Compound; System; Functional; Remark; Unit cell length a [Å]; Change in the vacuum-to-vacuum electric potential difference, top minus bottom [mV]; Switchable out-of-plane polarization P_2D (half the absolute change in dipole per area) [pC/m]; Sliding activation energy out of AbC AbC stacking [meV per unit cell]; Areal sliding energy barrier out of AbC AbC stacking [meV Å⁻²]; Interlayer slip barrier from AbC BcA stacking [meV per unit cell]
HfSSe/ZrS2 heterobilayer (HfSSe on top, ordered Se-Hf-S from the bottom) under interlayer sliding from AbC AbC to AbC BcA stacking; registry given bottom first, anions in caps, strained to a shared lattice constant a; DFT (LDA); not checked against measurements; 3.613; 21.5; 0.095; 44.03; 3.896; 0.87